SiH3 on the Si-terminated (111) surface of CoSi2 by rev-vdW-DF2 => nearest surface Co distance from adsorbate Si 2.38 Å, shortest Si_ads–Si_surf distance 2.90 Å, intramolecular Si–H bond length of the adsorbed species 1.50 Å
c-CH(SiCl2)CHCHCHCH on CoSi(100) with mixed Co/Si termination by rev-vdW-DF2 => nearest surface Co distance from adsorbate Si 2.21 Å, nearest surface Co distance from adsorbate C 2.07 Å, nearest surface Si distance from adsorbate C 1.98 Å, longest Cl-Si bond length in the adsorbate 2.13 Å, intramolecular Si–C bond length of the adsorbed species 1.93 Å, length of the longest C-C bond within the adsorbed species 1.54 Å